Calculated properties

Cu2InAlTe4 (I-42m, no. 121) | r2SCAN+rVV10 | conduction-band density-of-states effective mass 0.36 m_0 | conduction-band effective DOS at 300 K 5.4e+18 per cm³ | energy separation to the next conduction band 0.94 eV | valence-band hole effective mass 0.50 m_0 | m_dh* 1.3 m_0 | effective valence band density of states (300 K) 3.6e+19 per cm³
CdTaO3F (P2_1/m, no. 11) | DFT-r2SCAN | conduction-band density-of-states effective mass 0.70 m_0 | conduction-band effective DOS at 300 K 1.5e+19 per cm³ | energy separation to the next conduction band 0.61 eV | valence-band hole effective mass 7.0 m_0 | m_dh* 14 m_0 | effective valence band density of states (300 K) 1.3e+21 per cm³
AgSO3F (P21) | DFT-r2SCAN | conduction-band density-of-states effective mass 0.54 m_0 | conduction-band effective DOS at 300 K 9.9e+18 per cm³ | energy separation to the next conduction band 1.69 eV | valence-band hole effective mass 5.0 m_0 | m_dh* 7.7 m_0 | effective valence band density of states (300 K) 5.4e+20 per cm³
FePa(PO4)2 (P-1) | r2SCAN+U | conduction-band density-of-states effective mass 30 m_0 | conduction-band effective DOS at 300 K 4e+21 per cm³ | gap to the next-higher conduction band in the same spin channel 0.32 eV | m_dh* 29 m_0 | effective valence band density of states (300 K) 3.8e+21 per cm³ | energy separation to the next valence band of the same spin 0.82 eV
BiPtScO6 (P42nm) | DFT-r2SCAN | conduction-band density-of-states effective mass 0.48 m_0 | conduction-band effective DOS at 300 K 8.5e+18 per cm³ | energy separation to the next conduction band 0.51 eV | valence-band hole effective mass 3.2 m_0 | m_dh* 4.7 m_0 | effective valence band density of states (300 K) 2.5e+20 per cm³
cesium tetrabromocadmate (Pnma, no. 62) | r2SCAN+rVV10 | conduction-band density-of-states effective mass 0.43 m_0 | conduction-band effective DOS at 300 K 7e+18 per cm³ | energy separation to the next conduction band 0.48 eV | valence-band hole effective mass 1.4 m_0 | m_dh* 3.0 m_0 | effective valence band density of states (300 K) 1.3e+20 per cm³
ordered AlSb0.5As0.5 (P-4m2, no. 115) | r2SCAN+rVV10 | conduction-band density-of-states effective mass 0.21 m_0 | conduction-band effective DOS at 300 K 2.4e+18 per cm³ | energy separation to the next conduction band 0.87 eV | valence-band hole effective mass 0.37 m_0 | m_dh* 1.1 m_0 | effective valence band density of states (300 K) 2.8e+19 per cm³
defect stannite cadmium indium telluride | r2SCAN+rVV10 | conduction-band density-of-states effective mass 0.13 m_0 | conduction-band effective DOS at 300 K 1.1e+18 per cm³ | energy separation to the next conduction band 1.24 eV | valence-band hole effective mass 0.48 m_0 | m_dh* 1.2 m_0 | effective valence band density of states (300 K) 3.3e+19 per cm³
Sb2TeS2 (C2/m) | r2SCAN+rVV10 | conduction-band density-of-states effective mass 1.0 m_0 | conduction-band effective DOS at 300 K 2.6e+19 per cm³ | energy separation to the next conduction band 0.64 eV | valence-band hole effective mass 0.77 m_0 | m_dh* 3.3 m_0 | effective valence band density of states (300 K) 1.5e+20 per cm³
Sr2V(PO4)3 (C2/c) | DFT-r2SCAN | conduction-band density-of-states effective mass 9.8 m_0 | conduction-band effective DOS at 300 K 7.7e+20 per cm³ | energy separation to the next conduction band 0.00 eV | valence-band hole effective mass 6.6 m_0 | m_dh* 9.2 m_0 | effective valence band density of states (300 K) 7.1e+20 per cm³
InAlTeO6 (P-31c, no. 163) | DFT-r2SCAN | conduction-band density-of-states effective mass 0.31 m_0 | conduction-band effective DOS at 300 K 4.2e+18 per cm³ | energy separation to the next conduction band 1.73 eV | valence-band hole effective mass 7.5 m_0 | m_dh* 23 m_0 | effective valence band density of states (300 K) 2.7e+21 per cm³
MgGaAlO4 (P4_122, no. 91) | DFT-r2SCAN | conduction-band density-of-states effective mass 0.36 m_0 | conduction-band effective DOS at 300 K 5.3e+18 per cm³ | energy separation to the next conduction band 2.10 eV | valence-band hole effective mass 2.5 m_0 | m_dh* 9.1 m_0 | effective valence band density of states (300 K) 6.9e+20 per cm³
Li4Ni3Fe(PO4)4 (Pm, no. 6) | r2SCAN+U | conduction-band density-of-states effective mass 7.8 m_0 | conduction-band effective DOS at 300 K 5.5e+20 per cm³ | gap to the next-higher conduction band in the same spin channel 0.06 eV | energy offset to the CBM of the other spin channel 0.09 eV | m_dh* 12 m_0 | effective valence band density of states (300 K) 1e+21 per cm³
RbNa2LiCl4 (Cmcm, no. 63) | r2SCAN+rVV10 | conduction-band density-of-states effective mass 0.43 m_0 | conduction-band effective DOS at 300 K 7.1e+18 per cm³ | energy separation to the next conduction band 0.85 eV | valence-band hole effective mass 3.9 m_0 | m_dh* 4.3 m_0 | effective valence band density of states (300 K) 2.2e+20 per cm³
Y2GeNbN5 (Cmc2_1, no. 36) | DFT-r2SCAN | conduction-band density-of-states effective mass 0.60 m_0 | conduction-band effective DOS at 300 K 1.2e+19 per cm³ | energy separation to the next conduction band 0.83 eV | valence-band hole effective mass 0.89 m_0 | m_dh* 0.94 m_0 | effective valence band density of states (300 K) 2.3e+19 per cm³
α-cesium perrhenate | DFT-r2SCAN | conduction-band density-of-states effective mass 3.6 m_0 | conduction-band effective DOS at 300 K 1.7e+20 per cm³ | energy separation to the next conduction band 0.00 eV | valence-band hole effective mass 6.0 m_0 | m_dh* 8.1 m_0 | effective valence band density of states (300 K) 5.8e+20 per cm³
ZnP4O11 (P21/c) | DFT-r2SCAN | conduction-band density-of-states effective mass 0.52 m_0 | conduction-band effective DOS at 300 K 9.5e+18 per cm³ | energy separation to the next conduction band 0.14 eV | valence-band hole effective mass 5.9 m_0 | m_dh* 6.3 m_0 | effective valence band density of states (300 K) 4e+20 per cm³
Sr2PdHfO6 (P2_1/c, no. 14) | DFT-r2SCAN | conduction-band density-of-states effective mass 2.5 m_0 | conduction-band effective DOS at 300 K 1e+20 per cm³ | energy separation to the next conduction band 0.00 eV | valence-band hole effective mass 3.8 m_0 | m_dh* 9.2 m_0 | effective valence band density of states (300 K) 7e+20 per cm³
Na3Sc2TiS6 (C2/m) | DFT-r2SCAN | conduction-band density-of-states effective mass 2.3 m_0 | conduction-band effective DOS at 300 K 8.5e+19 per cm³ | gap to the next-higher conduction band in the same spin channel 0.07 eV | valence-band hole effective mass 30 m_0 | m_dh* 15 m_0 | effective valence band density of states (300 K) 1.4e+21 per cm³
RbTl2InCl6 (R-3, no. 148) | r2SCAN+rVV10 | conduction-band density-of-states effective mass 7.2 m_0 | conduction-band effective DOS at 300 K 4.8e+20 per cm³ | energy separation to the next conduction band 0.44 eV | valence-band hole effective mass 2.3 m_0 | m_dh* 2.2 m_0 | effective valence band density of states (300 K) 8e+19 per cm³
Cs2K4Fe2O5 (C2/m, no. 12) | r2SCAN+U | conduction-band density-of-states effective mass 0.56 m_0 | conduction-band effective DOS at 300 K 1e+19 per cm³ | gap to the next-higher conduction band in the same spin channel 0.71 eV | valence-band hole effective mass 16 m_0 | m_dh* 13 m_0 | effective valence band density of states (300 K) 1.2e+21 per cm³
Nb2Pd3Se8 (Pbam, no. 55) | DFT-r2SCAN | conduction-band density-of-states effective mass 1.2 m_0 | conduction-band effective DOS at 300 K 3.2e+19 per cm³ | energy separation to the next conduction band 0.02 eV | valence-band hole effective mass 1.6 m_0 | m_dh* 2.4 m_0 | effective valence band density of states (300 K) 9.3e+19 per cm³
C8H18BrLiN2O4 (Fdd2, no. 43) | r2SCAN+rVV10 | conduction-band density-of-states effective mass 4.7 m_0 | conduction-band effective DOS at 300 K 2.5e+20 per cm³ | energy separation to the next conduction band 0.13 eV | m_dh* 25 m_0 | effective valence band density of states (300 K) 3.1e+21 per cm³ | energy spacing of the two uppermost valence bands 0.00 eV
C3H5N9O3 (P2_1, no. 4) | r2SCAN+rVV10 | conduction-band density-of-states effective mass 16 m_0 | conduction-band effective DOS at 300 K 1.6e+21 per cm³ | energy separation to the next conduction band 0.00 eV | valence-band hole effective mass 32 m_0 | m_dh* 25 m_0 | effective valence band density of states (300 K) 3.2e+21 per cm³
ordered Rb0.5K0.5S (P-62m, no. 189) | r2SCAN+rVV10 | conduction-band density-of-states effective mass 0.73 m_0 | conduction-band effective DOS at 300 K 1.6e+19 per cm³ | energy separation to the next conduction band 0.10 eV | valence-band hole effective mass 3.0 m_0 | m_dh* 4.7 m_0 | effective valence band density of states (300 K) 2.6e+20 per cm³
BaAg2SiTeSe3 (Cm, no. 8) | r2SCAN+rVV10 | conduction-band density-of-states effective mass 0.19 m_0 | conduction-band effective DOS at 300 K 2e+18 per cm³ | energy separation to the next conduction band 1.76 eV | valence-band hole effective mass 0.41 m_0 | m_dh* 0.42 m_0 | effective valence band density of states (300 K) 6.8e+18 per cm³
NdPm2SmN4 (P2/m, no. 10) | DFT-r2SCAN | conduction-band density-of-states effective mass 0.40 m_0 | conduction-band effective DOS at 300 K 6.3e+18 per cm³ | energy separation to the next conduction band 0.00 eV | valence-band hole effective mass 0.48 m_0 | m_dh* 1.1 m_0 | effective valence band density of states (300 K) 3.1e+19 per cm³
Rb2NaUF8 (I-4m2, no. 119) | r2SCAN+U | conduction-band density-of-states effective mass 18 m_0 | conduction-band effective DOS at 300 K 2e+21 per cm³ | gap to the next-higher conduction band in the same spin channel 0.00 eV | energy offset to the CBM of the other spin channel 0.74 eV | m_dh* 22 m_0 | effective valence band density of states (300 K) 2.5e+21 per cm³
NaPuMo2O8 (I-4, no. 82) | DFT-r2SCAN | conduction-band density-of-states effective mass 6.8 m_0 | conduction-band effective DOS at 300 K 4.5e+20 per cm³ | gap to the next-higher conduction band in the same spin channel 0.03 eV | energy offset to the CBM of the other spin channel 0.29 eV | valence-band hole effective mass 29 m_0 | m_dh* 15 m_0
ordered PbTe0.25Se0.75 (Cmmm, no. 65) | r2SCAN+rVV10 | conduction-band density-of-states effective mass 0.21 m_0 | conduction-band effective DOS at 300 K 2.5e+18 per cm³ | energy separation to the next conduction band 0.40 eV | valence-band hole effective mass 0.15 m_0 | m_dh* 0.22 m_0 | effective valence band density of states (300 K) 2.6e+18 per cm³
KPtPaS3 (Cmcm) | DFT-r2SCAN | conduction-band density-of-states effective mass 16 m_0 | conduction-band effective DOS at 300 K 1.6e+21 per cm³ | energy separation to the next conduction band 0.00 eV | valence-band hole effective mass 1.5 m_0 | m_dh* 3.2 m_0 | effective valence band density of states (300 K) 1.4e+20 per cm³
NaPbTaO5 (C2/c, no. 15) | DFT-r2SCAN | conduction-band density-of-states effective mass 0.37 m_0 | conduction-band effective DOS at 300 K 5.7e+18 per cm³ | energy separation to the next conduction band 1.66 eV | valence-band hole effective mass 3.1 m_0 | m_dh* 5.0 m_0 | effective valence band density of states (300 K) 2.8e+20 per cm³